- ZnNiTe2 [P-3m1], (10-10) surface, 11.0 Å film: PBE (remark: doubtful: it includes the strain energy of another functional's geometry) E<sub>surf</sub> 0.17 J/m^2
- Ge<sub>2</sub>SbGaTe<sub>5</sub> [P3m1], neutral tellurium antisite on the gallium site, 36-atom simulation cell: rev-vdW-DF2 DOS within ~0.4 eV of E<sub>F</sub> 0.310 states/eV per atom
- Mg<sub>3</sub>NP [Pnma], (100) facet, t<sub>film</sub> = 11.8 Å: LDA valence band maximum below the vacuum level 3.28 eV
- Sn<sub>2</sub>SeTe [P2<sub>1</sub>/m]: optB86b-vdW calculated E<sub>gap</sub> 0.48 eV
- Nb4C2PS [P-6m2], (11-20) surface, 8.3 Å film: PET-OMAD-S (machine-learned potential) E<sub>surf</sub> 2.31 J/m^2
- HfPtS2Se2 [Pm], neutral S-on-Pt antisite, 24-atom cell, from the pure elements: r²SCAN+D3(BJ) defect formation energy 2.28 eV
- Sn<sub>4</sub>Tl<sub>2</sub>AgCuP<sub>8</sub> [C2]: LAK (remark: doubtful: it includes the strain energy of another functional's geometry) E<sub>f</sub> 0.02 eV per atom
- ZnMgO<sub>2</sub> [Pmn2<sub>1</sub>], (100) facet, t<sub>film</sub> = 9.9 Å: PBE CBM depth below vacuum 3.65 eV
- β-MnB: PBE DOS within ~0.4 eV of E<sub>F</sub> 0.555 states/eV per atom, electron spin polarization in an energy window around E<sub>F</sub> 21.06 %, largest single-site spin moment (m<sub>max</sub>) 1.859 μB
- AuCu3-type In<sub>3</sub>Y, neutral indium vacancy, 32-atom simulation cell, In-rich chemical potentials: r2SCAN (remark: doubtful) defect formation energy 0.98 eV
- Bi<sub>3</sub>LaSe<sub>4</sub> [Pm-3m]: PBE DOS within ~0.4 eV of E<sub>F</sub> 0.700 states/eV per atom, elastic stiffness c11 97.14 GPa, elastic stiffness c12 33.53 GPa, elastic stiffness c44 -5.95 GPa, maximum zone-centre vibrational frequency of the computational cell 124.6 cm-1
- WSiC<sub>2</sub> [P3m1], substitutional indium impurity at the tungsten site (site 2 of 2), 12.5% In doping: WC DOS within ~0.4 eV of E<sub>F</sub> 0.361 states/eV per atom